[r2SCAN+U] ZnCrSnF6 in Cc: saturation magnetic polarisation Js = 0.34 T
[r²SCAN] Y3Mg9Rh2 in Immm: reflectance at 450 nm = 56 %, reflectance at 550 nm = 61 %, reflectance at 633 nm = 65 %, reflectance at 650 nm = 64 %